Relaxed structures from a DFT study of interstitial C near the interface of SiO2 on the polar faces of 4H-SiC (model 3)

They can include metastable forms and reference structures, such as a clean host or a free molecule. Learned potentials proposed many of the starting structures, and made any amorphous part.

A periodic cell (C92H8O62Si119, charge -2), relaxed in r2SCAN:
281
Lattice="11.0972 0 0 -0.4268 11.089 0 -0.2774 0.1456 26.3739" pbc="T T T"
C 4.133 4.501 0.614
C 3.284 7.484 0.572
C 0.047 0.049 0.725
C 8.043 0.79 0.654
C 5.037 1.523 0.681
C 1.969 2.182 0.732
C 10.139 3.009 0.707
C 7.134 3.76 0.664
C 1.165 5.219 0.728
C 6.323 6.706 0.743
C 5.521 9.645 0.659
C 9.307 5.962 0.767
C 0.342 8.168 0.77
C 8.522 8.981 0.8
C 2.423 10.406 0.818
Si 3.725 2.75 1.228
Si 9.783 1.261 1.262
Si 6.744 2.023 1.3
Si 0.736 3.495 1.321
Si 8.855 4.237 1.303
Si 5.859 4.982 1.305
Si 2.872 5.74 1.264
Si 8.04 7.2 1.327
Si 5.024 7.938 1.287
Si 4.197 10.881 1.268
Si -0.096 6.451 1.352
Si 2.038 8.654 1.359
Si 10.24 9.442 1.392
Si 7.187 10.182 1.355
Si 1.635 0.541 1.601
C 3.733 2.752 3.148
C 9.74 1.268 3.179
C 6.737 2.012 3.181
C 0.757 3.489 3.208
C 8.864 4.227 3.192
C 5.871 4.972 3.183
C 2.894 5.723 3.165
C -0.088 6.45 3.229
C 8.028 7.207 3.208
C 5.021 7.932 3.178
C 2.05 8.657 3.239
C 7.177 10.155 3.219
C 4.179 10.879 3.176
C 10.188 9.418 3.261
C 1.624 0.535 3.386
Si 6.312 0.288 3.838
Si 8.449 2.499 3.827
Si 5.449 3.245 3.814
Si 2.468 3.991 3.819
Si 10.574 4.725 3.848
Si 7.589 5.465 3.829
Si 4.595 6.206 3.824
Si 6.736 8.423 3.837
Si 3.754 9.159 3.848
Si 3.354 1.037 3.874
Si 0.321 1.783 3.895
Si 1.619 6.934 3.861
Si 9.737 7.687 3.867
Si 0.777 9.877 3.932
Si 8.89 10.644 3.862
C 6.313 0.281 5.721
C 3.341 1.03 5.75
C 8.448 2.497 5.718
C 5.457 3.239 5.704
C 2.473 3.983 5.715
C 10.582 4.723 5.732
C 7.592 5.458 5.716
C 4.601 6.201 5.711
C 1.623 6.935 5.742
C 9.731 7.681 5.748
C 6.736 8.414 5.721
C 3.753 9.159 5.733
C 8.88 10.634 5.745
C 0.33 1.772 5.765
C 0.772 9.887 5.794
Si 5.88 4.966 6.346
Si 1.621 0.538 6.398
Si 9.722 1.27 6.383
Si 6.739 2.003 6.354
Si 3.756 2.756 6.363
Si 0.766 3.497 6.38
Si 8.877 4.224 6.358
Si 2.9 5.704 6.368
Si -0.085 6.448 6.379
Si 8.02 7.183 6.361
Si 5.029 7.922 6.363
Si 2.053 8.655 6.397
Si 10.154 9.401 6.407
Si 7.168 10.137 6.369
Si 4.185 10.88 6.376
C 9.726 1.261 8.245
C 6.74 1.993 8.229
C 3.753 2.751 8.232
C 8.887 4.222 8.232
C 5.879 4.961 8.22
C 2.898 5.702 8.245
C 8.024 7.177 8.229
C 5.027 7.914 8.234
C 7.166 10.126 8.241
C 4.178 10.875 8.242
C 1.617 0.538 8.274
C 0.77 3.493 8.256
C -0.08 6.452 8.253
C 2.049 8.656 8.266
C 10.152 9.401 8.281
Si 7.171 3.727 8.843
Si 8.031 0.755 8.894
Si 5.022 1.514 8.878
Si 2.057 2.268 8.909
Si 10.161 2.972 8.896
Si 4.17 4.465 8.885
Si 1.192 5.218 8.904
Si 9.312 5.957 8.881
Si 6.32 6.689 8.865
Si 3.324 7.422 8.905
Si 0.341 8.174 8.929
Si 8.44 8.894 8.912
Si 5.457 9.638 8.888
Si 2.472 10.384 8.901
Si 10.57 11.133 8.93
C 7.178 3.725 10.698
C 6.324 6.684 10.731
C 8.035 0.738 10.765
C 5.018 1.51 10.755
C 2.066 2.279 10.793
C 10.168 2.952 10.773
C 4.164 4.461 10.768
C 1.192 5.22 10.788
C 9.329 5.954 10.756
C 3.317 7.417 10.791
C 0.344 8.185 10.819
C 8.438 8.873 10.787
C 5.45 9.628 10.75
C 2.469 10.389 10.77
C -0.529 11.136 10.816
Si 6.753 1.985 11.31
Si 8.9 4.213 11.319
Si 5.89 4.958 11.313
Si 1.625 0.546 11.406
Si 0.762 3.492 11.417
Si 2.892 5.694 11.441
Si -0.068 6.461 11.449
Si 8.028 7.139 11.434
Si 5.037 7.901 11.393
Si 4.18 10.861 11.396
Si 9.699 1.237 11.534
Si 3.777 2.746 11.476
Si 2.059 8.682 11.456
Si 10.118 9.412 11.464
Si 7.166 10.103 11.464
C 6.759 1.959 13.114
C 8.929 4.219 13.133
C 5.874 4.951 13.127
C 1.646 0.576 13.238
C 0.765 3.516 13.293
C 8.029 7.08 13.344
C 5.043 7.845 13.263
C 10.14 9.374 13.296
C 7.101 10.058 13.272
C 4.189 10.867 13.268
C 2.897 5.687 13.361
C -0.035 6.46 13.363
C 2.113 8.706 13.359
C 9.715 1.278 13.502
C 3.812 2.748 13.473
Si 6.362 0.259 13.761
Si 4.648 6.122 13.846
Si 6.768 8.373 13.841
Si 3.332 0.962 13.908
Si 0.35 1.781 13.915
Si 8.34 2.599 13.892
Si 5.684 3.259 13.9
Si 10.542 4.74 13.864
Si 7.561 5.244 13.871
Si 3.863 9.139 13.934
Si 0.734 9.933 13.928
Si 2.446 3.968 13.985
Si 1.683 7.006 13.977
Si 9.73 7.682 13.955
Si 9.443 10.656 14.575
C 7.194 3.713 15.115
O 6.296 0.531 15.386
H 9.679 7.62 15.431
O 3.218 0.671 15.522
O 0.404 2.033 15.538
O 10.182 4.816 15.498
O 4.776 5.875 15.476
O 6.685 8.211 15.482
C -0.073 10.255 15.494
O 2.182 3.94 15.643
O 1.916 7.247 15.604
O 4.191 9.091 15.581
O 8.329 10.757 15.821
H 7.192 3.717 16.201
Si 5.51 8.699 16.475
Si 6.93 11.127 16.488
Si 1.246 2.944 16.558
O 0.536 10.738 16.687
Si 2.349 0.459 16.862
Si 10.515 5.023 17.055
Si 4.614 6.007 17.065
Si 1.851 6.884 17.167
O 0.434 6.208 17.346
O 6.169 9.929 17.308
O 7.594 1.278 17.501
O 2.116 1.96 17.487
O 0.192 3.689 17.543
O 3.077 5.901 17.537
O 5.165 7.478 17.498
O 5.373 4.799 17.827
O 2.824 10.81 17.985
O 9.322 5.512 18.057
O 1.851 7.971 18.383
Si 7.456 1.692 19.015
O 6.97 3.228 19.172
Si 5.644 4.149 19.272
Si 9.656 6.311 19.451
O 10.538 7.69 19.47
Si 2.605 10.605 19.555
Si 0.946 8.281 19.698
O 6.404 0.724 19.803
O 8.899 1.551 19.757
O 4.418 3.23 19.807
O 1.172 9.885 19.898
O 3.825 9.634 20.018
O 8.21 6.7 20.051
O 3.068 0.946 20.328
O 5.917 5.348 20.323
O 10.462 5.223 20.376
O 5.965 7.999 20.521
Si 6.78 6.63 20.779
Si 3.849 2.218 20.941
O 1.438 7.652 21.136
Si 4.806 8.969 21.099
Si 6.251 0.644 21.421
Si 9.046 1.669 21.352
O 9.436 3.171 21.747
Si 10.339 4.5 21.807
O 5.056 1.633 21.862
O 2.889 3.041 21.933
O 5.54 10.204 21.875
O 10.139 0.657 21.974
O 7.631 1.229 22.035
O 2.776 5.686 22.12
O 3.9 8.06 22.077
Si 2.505 7.277 22.287
O 7.068 6.44 22.37
O 0.649 4.171 22.51
Si 2.245 4.282 22.712
O 9.566 5.517 22.772
O 8.753 9.646 23.239
Si 8.205 6.017 23.422
Si 9.515 11.068 23.421
O 2.042 7.606 23.849
O -0.112 11.027 24.09
O 2.634 4.26 24.299
O 8.681 7.288 24.284
Si 8.075 8.751 24.406
O 9.052 0.836 24.455
O 7.674 4.969 24.5
O 6.469 8.633 24.509
O 7.182 2.451 24.648
O 5.23 4.071 24.614
O 3.979 9.119 24.674
O 5.975 11.121 24.659
O 4.114 6.409 24.757
Si 3.192 7.734 25.041
Si 3.911 4.835 25.137
Si 7.614 1.005 25.18
Si 6.728 3.875 25.194
Si 5.402 9.687 25.182
Si 0.832 0.388 25.547
O 1.377 1.961 25.683
O 8.563 9.44 25.774
O 1.754 10.54 25.764
H 4.764 1.653 25.956
H 9.897 3.175 25.982
H 0.841 5.358 26.003
H 6.065 6.843 26.023
H 0.065 8.325 26.046
H 9.066 6.122 26.053

A periodic cell (C92H8O62Si119, charge -1, net moment 1 μB), relaxed in r2SCAN:
281
Lattice="11.0972 0 0 -0.4268 11.089 0 -0.2774 0.1456 26.3739" pbc="T T T"
C 4.131 4.513 0.614
C 3.275 7.498 0.579
C 0.041 0.059 0.736
C 8.038 0.799 0.659
C 5.03 1.533 0.683
C 1.961 2.192 0.736
C 10.131 3.019 0.713
C 7.132 3.771 0.669
C 1.156 5.229 0.731
C 6.315 6.716 0.75
C 5.516 9.655 0.666
C 9.298 5.973 0.776
C 0.334 8.179 0.777
C 8.513 8.991 0.803
C 2.418 10.417 0.83
Si 3.717 2.76 1.224
Si 9.775 1.271 1.265
Si 6.738 2.033 1.298
Si 0.727 3.505 1.321
Si 8.848 4.248 1.308
Si 5.854 4.991 1.306
Si 2.865 5.751 1.26
Si 8.031 7.211 1.33
Si 5.015 7.949 1.29
Si 4.191 10.891 1.27
Si -0.105 6.462 1.355
Si 2.028 8.665 1.365
Si 10.23 9.452 1.394
Si 7.179 10.193 1.357
Si 1.627 0.552 1.608
C 9.726 1.277 3.186
C 6.723 2.022 3.184
C 3.719 2.762 3.15
C 0.743 3.499 3.212
C 8.851 4.237 3.2
C 5.857 4.982 3.187
C 2.879 5.733 3.167
C -0.102 6.46 3.236
C 8.013 7.218 3.214
C 5.006 7.943 3.183
C 2.034 8.667 3.248
C 7.163 10.165 3.225
C 4.165 10.889 3.182
C 10.172 9.427 3.268
C 1.61 0.545 3.395
Si 6.296 0.298 3.837
Si 8.434 2.509 3.826
Si 5.432 3.255 3.811
Si 2.453 4 3.817
Si 10.56 4.735 3.848
Si 7.574 5.475 3.828
Si 4.579 6.216 3.823
Si 6.72 8.433 3.836
Si 3.738 9.169 3.849
Si 3.339 1.047 3.874
Si 0.306 1.793 3.896
Si 1.604 6.944 3.862
Si 9.721 7.696 3.868
Si 0.762 9.886 3.934
Si 8.875 10.653 3.863
C 6.291 0.289 5.726
C 8.426 2.506 5.722
C 5.433 3.248 5.706
C 2.452 3.992 5.718
C 10.562 4.732 5.739
C 7.57 5.468 5.719
C 4.578 6.211 5.715
C 1.601 6.944 5.749
C 6.714 8.423 5.726
C 3.731 9.168 5.74
C 3.32 1.038 5.756
C 0.31 1.782 5.771
C 9.71 7.689 5.754
C 0.75 9.896 5.801
C 8.859 10.643 5.75
Si 6.714 2.014 6.346
Si 5.857 4.976 6.34
Si 1.6 0.547 6.398
Si 9.702 1.278 6.378
Si 3.731 2.765 6.361
Si 0.746 3.506 6.378
Si 8.854 4.235 6.352
Si 2.876 5.713 6.366
Si -0.106 6.457 6.38
Si 7.998 7.192 6.358
Si 5.006 7.931 6.36
Si 2.03 8.664 6.399
Si 10.133 9.409 6.404
Si 7.145 10.145 6.363
Si 4.162 10.887 6.375
C 9.7 1.27 8.248
C 6.707 2.005 8.226
C 3.72 2.757 8.237
C 8.857 4.234 8.23
C 5.849 4.971 8.22
C 2.867 5.709 8.25
C 7.996 7.187 8.234
C 4.997 7.924 8.24
C 7.138 10.134 8.245
C 1.588 0.544 8.283
C 0.744 3.501 8.261
C -0.107 6.461 8.262
C 2.02 8.664 8.278
C 10.127 9.408 8.286
C 4.147 10.88 8.251
Si 7.14 3.739 8.834
Si 7.997 0.77 8.869
Si 4.988 1.522 8.871
Si 2.024 2.272 8.915
Si 10.132 2.988 8.878
Si 4.138 4.472 8.879
Si 1.162 5.224 8.908
Si 9.283 5.966 8.877
Si 6.289 6.698 8.859
Si 3.293 7.426 8.905
Si 0.313 8.181 8.933
Si 8.418 8.902 8.905
Si 5.426 9.646 8.881
Si 2.44 10.391 8.909
Si 10.544 11.136 8.927
C 7.99 0.756 10.745
C 7.14 3.735 10.694
C 6.288 6.694 10.73
C 4.975 1.516 10.753
C 2.021 2.273 10.813
C 10.129 2.975 10.756
C 4.125 4.465 10.764
C 1.152 5.222 10.801
C 9.295 5.966 10.757
C 3.28 7.417 10.794
C 0.31 8.19 10.836
C 8.412 8.884 10.796
C 5.415 9.636 10.764
C 2.429 10.392 10.792
C 10.529 11.135 10.827
Si 6.702 2.002 11.293
Si 8.858 4.23 11.311
Si 5.848 4.965 11.301
Si 1.577 0.54 11.441
Si 0.719 3.495 11.422
Si 2.855 5.69 11.445
Si 7.992 7.142 11.423
Si 4.993 7.9 11.384
Si 7.128 10.119 11.39
Si 4.137 10.873 11.396
Si 9.661 1.276 11.457
Si 3.734 2.755 11.469
Si -0.106 6.466 11.464
Si 2.025 8.678 11.471
Si 10.101 9.407 11.481
C 6.695 1.976 13.102
C 8.88 4.237 13.13
C 5.828 4.963 13.116
C 1.568 0.562 13.299
C 0.687 3.501 13.307
C 7.988 7.087 13.334
C 4.994 7.865 13.259
C 7.105 10.096 13.262
C 4.149 10.868 13.281
C 9.617 1.29 13.417
C 2.851 5.669 13.367
C -0.082 6.475 13.386
C 2.055 8.697 13.365
C 10.068 9.411 13.37
C 3.758 2.752 13.456
Si 6.284 0.31 13.777
Si 6.709 8.33 13.831
Si 3.287 0.98 13.926
Si 0.266 1.767 13.911
Si 8.263 2.638 13.874
Si 5.617 3.28 13.891
Si 10.487 4.752 13.885
Si 7.507 5.254 13.868
Si 4.599 6.119 13.85
Si 2.381 3.944 14
Si 1.65 6.996 13.997
Si 9.678 7.674 14.007
Si 3.8 9.141 13.957
Si 0.693 9.919 14.047
Si 8.764 10.623 14.005
C 7.134 3.72 15.108
O 6.384 0.524 15.399
O 3.31 0.775 15.549
O 0.312 1.865 15.547
O 10.14 4.819 15.513
O 4.784 5.875 15.468
H 9.57 7.597 15.474
O 6.659 8.206 15.458
O 2.085 3.822 15.647
O 2 7.139 15.604
O 4.185 9.121 15.594
O 8.395 10.645 15.632
C 0.394 9.722 15.807
H 7.141 3.72 16.193
Si 5.502 8.695 16.481
Si 7.052 11.053 16.451
Si 1.142 2.819 16.559
O 0.964 10.428 16.836
Si 2.566 0.445 16.933
Si 10.507 4.991 17.075
Si 4.65 5.981 17.068
Si 1.903 6.814 17.174
O 6.253 9.895 17.281
O 0.513 6.093 17.366
O 7.841 1.148 17.476
O 2.024 1.871 17.514
O 0.08 3.585 17.516
O 3.127 5.822 17.548
O 5.165 7.471 17.49
O 5.464 4.792 17.79
O 9.352 5.554 18.076
O 3.146 10.97 18.056
O 1.945 7.924 18.36
Si 7.599 1.633 18.97
O 7.067 3.159 19.015
Si 5.768 4.103 19.215
O -0.465 7.731 19.43
Si 9.735 6.364 19.458
Si 2.753 10.643 19.583
O 9.022 1.551 19.748
Si 1.045 8.312 19.657
O 6.538 0.686 19.77
O 4.541 3.199 19.77
O 1.303 9.919 19.795
O 8.308 6.779 20.082
O 3.925 9.629 20.052
O 6.098 5.281 20.269
O 3.14 0.96 20.392
O 10.537 5.276 20.381
O 6.001 7.933 20.541
Si 6.873 6.598 20.781
Si 3.963 2.234 20.946
O 1.518 7.723 21.117
Si 4.895 8.951 21.137
Si 9.14 1.689 21.345
Si 6.364 0.627 21.393
O 9.501 3.203 21.716
O 5.176 1.623 21.834
Si 10.417 4.522 21.8
O 3.039 3.101 21.928
O 5.67 10.188 21.866
O 10.211 0.676 21.999
O 7.723 1.244 22.014
O 2.815 5.731 22.113
O 3.961 8.09 22.128
Si 2.55 7.32 22.291
O 7.137 6.371 22.369
O 0.734 4.147 22.458
Si 2.32 4.309 22.693
O 9.664 5.523 22.802
O 8.741 9.666 23.242
Si 8.28 5.997 23.433
Si 9.523 11.076 23.432
O 2.05 7.637 23.843
O -0.112 11.003 24.114
O 2.669 4.28 24.288
O 8.699 7.298 24.281
Si 8.073 8.755 24.405
O 9.063 0.857 24.462
O 7.762 4.94 24.514
O 6.467 8.624 24.515
O 5.27 4.14 24.609
O 7.158 2.448 24.654
O 3.974 9.147 24.688
O 5.993 11.115 24.659
O 4.115 6.442 24.77
Si 3.187 7.761 25.046
Si 3.932 4.865 25.136
Si 7.619 1.011 25.181
Si 6.755 3.89 25.193
Si 5.408 9.69 25.187
Si 0.829 0.392 25.557
O 1.369 1.967 25.689
O 8.553 9.447 25.777
O 1.752 10.548 25.779
H 4.759 1.66 25.958
H 9.886 3.185 25.988
H 0.83 5.368 26.006
H 6.056 6.856 26.029
H 9.056 6.133 26.062
H 0.057 8.337 26.053

A periodic cell (C92H8O62Si119, charge +1, net moment 1 μB), relaxed in r2SCAN:
281
Lattice="11.0972 0 0 -0.4268 11.089 0 -0.2774 0.1456 26.3739" pbc="T T T"
C 4.128 4.511 0.612
C 3.271 7.497 0.584
C 0.038 0.058 0.74
C 8.034 0.797 0.662
C 5.028 1.532 0.687
C 1.96 2.191 0.74
C 10.128 3.018 0.717
C 7.132 3.77 0.67
C 1.154 5.227 0.735
C 5.512 9.653 0.669
C 9.296 5.972 0.782
C 6.312 6.715 0.752
C 0.331 8.178 0.782
C 8.509 8.99 0.808
C 2.415 10.416 0.835
Si 3.716 2.759 1.222
Si 9.772 1.269 1.263
Si 6.736 2.032 1.297
Si 0.725 3.503 1.321
Si 8.847 4.246 1.308
Si 5.852 4.989 1.302
Si 2.863 5.749 1.259
Si 8.028 7.21 1.33
Si 5.012 7.948 1.29
Si 4.189 10.89 1.27
Si -0.107 6.461 1.355
Si 2.025 8.665 1.367
Si 10.227 9.451 1.394
Si 7.175 10.191 1.357
Si 1.624 0.551 1.61
C 9.725 1.277 3.191
C 6.722 2.022 3.189
C 3.718 2.762 3.155
C 0.742 3.498 3.218
C 8.85 4.236 3.205
C 5.856 4.981 3.191
C 2.879 5.732 3.172
C -0.103 6.459 3.242
C 8.012 7.217 3.219
C 5.005 7.942 3.189
C 7.161 10.165 3.231
C 4.164 10.889 3.188
C 2.033 8.666 3.254
C 10.171 9.426 3.273
C 1.609 0.544 3.401
Si 6.295 0.298 3.835
Si 8.433 2.508 3.824
Si 5.431 3.255 3.808
Si 2.453 4 3.815
Si 10.559 4.734 3.846
Si 7.573 5.474 3.825
Si 4.578 6.215 3.82
Si 6.719 8.433 3.834
Si 3.737 9.169 3.847
Si 3.339 1.048 3.872
Si 0.305 1.793 3.893
Si 1.604 6.943 3.859
Si 9.72 7.695 3.865
Si 0.761 9.886 3.932
Si 8.874 10.653 3.86
C 6.291 0.29 5.732
C 8.427 2.506 5.728
C 5.433 3.249 5.714
C 2.453 3.993 5.725
C 10.563 4.732 5.746
C 7.57 5.468 5.725
C 4.578 6.211 5.721
C 6.714 8.424 5.732
C 3.732 9.169 5.746
C 3.32 1.04 5.763
C 0.311 1.782 5.778
C 1.602 6.945 5.755
C 9.711 7.689 5.76
C 0.751 9.897 5.808
C 8.859 10.643 5.756
Si 6.715 2.015 6.342
Si 8.854 4.236 6.346
Si 5.857 4.977 6.337
Si 1.601 0.548 6.39
Si 9.702 1.279 6.372
Si 3.732 2.766 6.359
Si 0.748 3.506 6.374
Si 2.878 5.713 6.361
Si -0.105 6.456 6.373
Si 7.998 7.192 6.352
Si 5.006 7.931 6.356
Si 2.032 8.664 6.392
Si 10.133 9.41 6.396
Si 7.145 10.146 6.357
Si 4.163 10.889 6.37
C 6.709 2.007 8.233
C 3.72 2.759 8.249
C 8.859 4.235 8.236
C 5.85 4.973 8.229
C 7.998 7.189 8.239
C 4.999 7.925 8.249
C 1.592 0.545 8.292
C 9.703 1.272 8.255
C 0.748 3.5 8.272
C 2.87 5.711 8.258
C -0.104 6.46 8.268
C 2.023 8.666 8.286
C 10.129 9.41 8.293
C 7.141 10.135 8.252
C 4.15 10.883 8.259
Si 7.142 3.741 8.83
Si 10.973 0.051 8.914
Si 7.999 0.773 8.863
Si 4.992 1.525 8.867
Si 2.026 2.271 8.912
Si 10.133 2.991 8.872
Si 4.141 4.476 8.875
Si 1.166 5.224 8.901
Si 9.284 5.966 8.868
Si 6.292 6.699 8.855
Si 3.296 7.427 8.897
Si 0.315 8.181 8.917
Si 8.419 8.902 8.893
Si 5.429 9.648 8.874
Si 2.445 10.393 8.899
C 7.142 3.74 10.7
C 6.293 6.698 10.739
C 7.995 0.76 10.751
C 4.979 1.521 10.761
C 2.024 2.271 10.838
C 10.131 2.978 10.763
C 4.128 4.472 10.774
C 1.157 5.22 10.81
C 9.296 5.967 10.759
C 3.285 7.418 10.809
C 0.314 8.191 10.84
C 8.415 8.885 10.803
C 5.42 9.64 10.768
C 2.438 10.393 10.803
C 10.536 11.141 10.836
Si 6.707 2.009 11.29
Si 8.857 4.232 11.308
Si 5.854 4.97 11.302
Si 1.587 0.54 11.421
Si 9.661 1.286 11.447
Si 0.715 3.496 11.422
Si 2.857 5.691 11.446
Si -0.107 6.459 11.442
Si 7.996 7.14 11.416
Si 5.003 7.906 11.38
Si 2.035 8.674 11.437
Si 10.1 9.411 11.441
Si 7.132 10.125 11.378
Si 4.153 10.879 11.39
Si 3.743 2.765 11.462
C 6.7 1.985 13.106
C 8.88 4.241 13.134
C 5.831 4.973 13.123
C 1.585 0.544 13.347
C 0.688 3.499 13.325
C 7.995 7.093 13.349
C 5 7.873 13.261
C 7.114 10.098 13.258
C 4.166 10.874 13.291
C 9.623 1.298 13.429
C 2.853 5.68 13.392
C -0.083 6.473 13.369
C 2.062 8.695 13.39
C 10.083 9.424 13.377
C 3.76 2.769 13.458
Si 6.307 0.322 13.781
Si 6.714 8.338 13.838
Si 0.719 9.9 13.814
Si 3.341 1.008 13.924
Si 0.261 1.778 13.918
Si 8.261 2.651 13.884
Si 5.627 3.291 13.899
Si 10.479 4.756 13.888
Si 7.509 5.254 13.88
Si 4.611 6.129 13.859
Si 2.38 3.953 14.009
Si 1.633 6.97 14.004
Si 9.678 7.658 13.978
Si 3.837 9.15 13.968
Si 8.744 10.642 13.99
C 7.138 3.727 15.12
O 6.44 0.522 15.401
O 10.141 4.87 15.514
O 4.796 5.913 15.475
H 9.681 7.688 15.46
O 6.669 8.225 15.463
O 3.408 0.856 15.566
O 0.393 1.778 15.567
O 1.811 7.213 15.632
O 4.186 9.126 15.61
O 8.451 10.623 15.635
O 2.054 3.844 15.658
O 0.483 9.823 15.652
H 7.14 3.727 16.206
Si 5.52 8.709 16.499
Si 7.099 11.054 16.465
Si 1.118 2.846 16.566
C 0.806 10.482 16.612
Si 2.677 0.601 16.953
Si 10.464 4.973 17.095
Si 4.677 6.004 17.078
Si 1.872 6.789 17.194
O 6.278 9.907 17.287
O 7.91 1.141 17.48
O 2.052 1.953 17.549
O -0.026 3.517 17.479
O 3.14 5.861 17.513
O 0.55 5.971 17.451
O 5.187 7.491 17.507
O 5.464 4.802 17.789
O 3.076 10.883 18.035
O 9.316 5.576 18.063
O 1.862 7.963 18.311
Si 7.622 1.637 18.973
O 7.071 3.157 18.971
Si 5.771 4.091 19.212
O -0.498 7.718 19.421
Si 9.697 6.348 19.478
Si 2.716 10.616 19.611
O 6.547 0.686 19.746
O 4.538 3.173 19.727
Si 1.005 8.294 19.675
O 9.035 1.571 19.762
O 1.252 9.912 19.773
O 3.891 9.609 20.047
O 8.275 6.77 20.087
O 3.114 0.968 20.329
O 6.089 5.252 20.281
O 10.51 5.247 20.362
O 5.96 7.901 20.533
Si 6.845 6.578 20.804
Si 3.947 2.233 20.921
O 1.511 7.713 21.107
Si 4.877 8.935 21.14
Si 6.358 0.619 21.373
Si 9.133 1.693 21.368
O 9.48 3.208 21.743
O 5.147 1.593 21.797
Si 10.403 4.522 21.808
O 5.664 10.178 21.832
O 3.022 3.105 21.887
O 10.198 0.67 22.005
O 7.702 1.248 22.003
O 2.801 5.729 22.105
O 3.933 8.098 22.132
Si 2.534 7.312 22.306
O 7.117 6.363 22.385
O 0.726 4.149 22.45
Si 2.313 4.303 22.687
O 9.659 5.559 22.775
O 8.735 9.659 23.246
Si 8.277 5.996 23.441
Si 9.518 11.068 23.443
O 2.03 7.637 23.847
O -0.115 11.002 24.117
O 2.681 4.26 24.273
O 8.685 7.293 24.295
Si 8.063 8.752 24.411
O 9.052 0.856 24.46
O 7.792 4.913 24.508
O 6.456 8.619 24.513
O 5.282 4.163 24.604
O 7.136 2.438 24.655
O 3.963 9.145 24.69
O 5.984 11.108 24.656
O 4.093 6.442 24.765
Si 3.932 4.863 25.132
Si 3.173 7.763 25.053
Si 7.609 1.005 25.182
Si 6.76 3.887 25.192
Si 5.398 9.686 25.188
Si 0.828 0.39 25.56
O 1.369 1.966 25.694
O 8.543 9.449 25.782
O 1.749 10.544 25.785
H 4.757 1.659 25.961
H 9.883 3.185 25.992
H 0.826 5.367 26.01
H 6.052 6.857 26.031
H 9.055 6.132 26.068
H 0.054 8.335 26.057
